Computed values

## (100)-oriented tetragonal Sc2Mn2CSi2 surface in #139, 3.8 Å thin film
DFT-PBEsol results
net magnetization: 0.57 μ_B/atom